compound, space group, system, method, result
cubic Pt3Mo, Pm-3m, -, PBEsol+SOC, average DOS within approximately ±0.4 eV of the Fermi level 1.157 states/eV per atom; largest local spin magnetic moment μ_spin 1.107 Bohr magnetons; largest magnitude of the atomic orbital moment μL 0.031 Bohr magnetons
tetragonal LuCa2GeN, P4/mmm, -, DFT-PBEsol, ΔEf -0.99 eV per atom
YSiGe, P2/c, 2 + 2 superlattice, DFT-r2SCAN, mass density 5.140 g/cm3; average distance from each atom to its closest neighbor 2.612 Å; lattice parameter a 5.594 Å; b 5.591 Å; unit cell dimension c 8.302 Å; β (conventional cell) 109.3 °
Ta3Te, Pm-3n, -, DFT-HSE06, ΔEf -0.04 eV per atom